Calculated properties

Q: What does HSE give for a Si atom occupying a P lattice site (Si(P)) in cubic BP (q = -1)?
A: The distance from Si to B (the 4 nearest B) is 2.00 Å and the stretching force constant between Si and B (the 4 nearest B) is 10.5 eV/Å².